crystal  symmetry  case  method  remark  result
β-Si3N4  P63/m  Se on N's site, on the N site with 3 Si neighbours at a mean 1.73 Å, net spin 0 μB at charge +1 and 1 μB at charge 0, in a metastable form at charge +1  HSE06  one charge is never the lowest (negative U); such values missed their lab check  E(q = +1, R$_{eq}$ of q = 0) − E(q = +1, R$_{eq}$ of q = +1) 2.53 eV
monoclinic HfO2  P21/c  W on Hf's site, net spin 2 μB at charge 0 and 3 μB at charge -1  DD-r2SCAN  such values missed their lab check  E(q = 0, R$_{eq}$ of q = -1) − E(q = 0, R$_{eq}$ of q = 0) 1.43 eV; Huang–Rhys factor in charge state 0, starting from the geometry of charge state -1 38; energy of the effective phonon mode at charge 0, 1D configuration coordinate for the 0/-1 transition 33 meV; E(q = -1, R$_{eq}$ of q = 0) − E(q = -1, R$_{eq}$ of q = -1) 1.44 eV; Huang–Rhys factor in charge state -1, starting from the geometry of charge state 0 48; energy of the effective phonon mode at charge -1, 1D configuration coordinate for the 0/-1 transition 26 meV
c-Si  -  substitutional indium dopant neighboring a substitutional boron dopant (InSi–BSi), total spin moment of 1 μB in the -1 charge state and 0 μB in the -2 charge state  r2SCAN  the pair isn't bound at some charges; such values missed their lab check  E(q = -1, R$_{eq}$ of q = -2) − E(q = -1, R$_{eq}$ of q = -1) 0.07 eV; Huang–Rhys factor in charge state -1, starting from the geometry of charge state -2 3.1; energy of the effective phonon mode at charge -1, 1D configuration coordinate for the -1/-2 transition 24 meV; E(q = -2, R$_{eq}$ of q = -1) − E(q = -2, R$_{eq}$ of q = -2) 0.13 eV; Huang–Rhys factor in charge state -2, starting from the geometry of charge state -1 4.5; energy of the effective phonon mode at charge -2, 1D configuration coordinate for the -1/-2 transition 29 meV
α-quartz SiO$_{2}$  #154  phosphorus at the silicon position (PSi), total magnetic moment 1 μB for q = 0 and 0 μB for q = -1, metastable configuration at q = 0  r2SCAN  one charge is never the lowest (negative U); such values missed their lab check  E(q = 0, R$_{eq}$ of q = -1) − E(q = 0, R$_{eq}$ of q = 0) 3.19 eV; E(q = -1, R$_{eq}$ of q = 0) − E(q = -1, R$_{eq}$ of q = -1) 2.33 eV
4H-SiC  P63mc  Pd on Si's site, on the hexagonal site of Si, net spin 1 μB at charge +1 and 2 μB at charge 0  HSE06  such values missed their lab check  E(q = +1, R$_{eq}$ of q = 0) − E(q = +1, R$_{eq}$ of q = +1) 0.27 eV; Huang–Rhys factor in charge state +1, starting from the geometry of charge state 0 4.2; energy of the effective phonon mode at charge +1, 1D configuration coordinate for the +1/0 transition 54 meV; E(q = 0, R$_{eq}$ of q = +1) − E(q = 0, R$_{eq}$ of q = 0) 0.29 eV; Huang–Rhys factor in charge state 0, starting from the geometry of charge state +1 4.3; energy of the effective phonon mode at charge 0, 1D configuration coordinate for the +1/0 transition 57 meV